formula, symmetry, method, result
MnCoRhGe, F-43m, r2SCAN, plasma frequency 5.04 eV; rms Fermi velocity 6.83 ×10⁵ m/s; resistivity times mean free path 13.6 ×10⁻¹⁶ Ω m²; spin polarisation of current 92 %
ScV2O4, I4_1/amd, r2SCAN+U, plasma frequency 1.42 eV; rms Fermi velocity 2.47 ×10⁵ m/s; resistivity times mean free path 64.2 ×10⁻¹⁶ Ω m²; lowest plasma frequency 0.09 eV; highest plasma frequency 1.74 eV; resistivity times mean free path along best axis 42.9 ×10⁻¹⁶ Ω m²
CePtGa, Pnma, r2SCAN, plasma frequency 2.59 eV; rms Fermi velocity 2.44 ×10⁵ m/s; resistivity times mean free path 22.4 ×10⁻¹⁶ Ω m²; lowest plasma frequency 2.34 eV; highest plasma frequency 2.77 eV; resistivity times mean free path along best axis 19.5 ×10⁻¹⁶ Ω m²
Fe2Pd5Pt4, P2/m, r2SCAN, plasma frequency 4.42 eV; rms Fermi velocity 3.53 ×10⁵ m/s; resistivity times mean free path 10.8 ×10⁻¹⁶ Ω m²; lowest plasma frequency 3.17 eV; highest plasma frequency 6.01 eV; resistivity times mean free path along best axis 6.10 ×10⁻¹⁶ Ω m²
ScTe, Fm-3m, r2SCAN+rVV10, plasma frequency 5.19 eV; rms Fermi velocity 5.98 ×10⁵ m/s; resistivity times mean free path 11.3 ×10⁻¹⁶ Ω m²
Ti4Pd4Au, I4/mmm, r2SCAN, plasma frequency 2.76 eV; rms Fermi velocity 2.23 ×10⁵ m/s; resistivity times mean free path 16.4 ×10⁻¹⁶ Ω m²; lowest plasma frequency 2.70 eV; highest plasma frequency 2.78 eV; resistivity times mean free path along best axis 15.9 ×10⁻¹⁶ Ω m²
Sr3Au3Zn2, Cmcm, r2SCAN, plasma frequency 3.23 eV; rms Fermi velocity 4.17 ×10⁵ m/s; resistivity times mean free path 21.9 ×10⁻¹⁶ Ω m²; lowest plasma frequency 2.49 eV; highest plasma frequency 3.75 eV; resistivity times mean free path along best axis 16.9 ×10⁻¹⁶ Ω m²
Na2Ni2TiS4, C2/m, r2SCAN, plasma frequency 1.75 eV; rms Fermi velocity 2.29 ×10⁵ m/s; resistivity times mean free path 39.8 ×10⁻¹⁶ Ω m²; lowest plasma frequency 0.71 eV; highest plasma frequency 2.36 eV; resistivity times mean free path along best axis 23.3 ×10⁻¹⁶ Ω m²